Computed values

mBEEF gives Al5Zn (P-6m2, no. 187) a density of states within about 0.2 eV of the Fermi level of 0.356 states/eV per atom.